{"formula": "K8Na6Cu30Au15", "sg": "P4/mmm", "xc": "DFT-r2SCAN", "mean atomic volume [Å^3/atom]": 18.3}
{"formula": "famatinite (Cu₃SbS₄)", "xc": "DFT-r2SCAN", "volume-normalized absorption cross-section of a small spherical particle in water, averaged over λ = 400–700 nm [μm² per μm³]": 9.3}